DFT results

LDA run on B4P3As [Amm2, #38] finished: formation energy = -0.36 eV/atom
PET-MAD-S 1.6 (machine-learned potential) run on La4GeAsTe2 [P2/m, #10] finished: formation energy = -1.72 eV/atom
mBEEF run on HfRh6Sn [P4/mmm, #123] finished: formation energy = -0.59 eV/atom
RPA@r2SCAN run on La2CCl2 [P-3m1] (remark: doubtful: it includes the strain energy of another functional's geometry) finished: formation energy = -1.56 eV/atom
HSE06 run on Sc4Ir3 [R-3m, #166] finished: formation energy = -1.06 eV/atom
PBEsol run on Na2SrCdSb2 [P-4m2, #115] finished: formation energy = -0.48 eV/atom
MACE-MPA-0 (machine-learned potential) run on Co2WAl3 [P-4m2] finished: formation energy = -0.18 eV/atom
PBEsol run on MgPd6In [P4/mmm, #123] finished: formation energy = -0.44 eV/atom
LDA run on 2H-VTe2 [P63/mmc] finished: formation energy = -0.30 eV/atom
r2SCAN run on Cd2SnGeP2Bi2 [C2, #5] finished: formation energy = 0.03 eV/atom
LDA run on Ti2FeIr2CuGa2 [I-4, #82] (remark: doubtful: it includes the strain energy of another functional's geometry) finished: formation energy = -0.58 eV/atom
MS2 run on Ba2SrIrSe6 [Fm-3m, #225] (remark: doubtful: it includes the strain energy of another functional's geometry) finished: formation energy = -1.05 eV/atom